First-principles data

| crystal | symmetry | system | theory | result |
|---|---|---|---|---|
| trigonal K2MgNiSi2O7 | No. 149 | (10-11)-oriented surface | r²SCAN+U | surface energy 0.82 J/m2 |
| rhombohedral K3HgRu4O12 | No. 146 | - | DFT-r2SCAN | largest atomic moment 1.35 μB; magnetisation 0.01 T; size of the spin polarisation at Fermi level 22 % |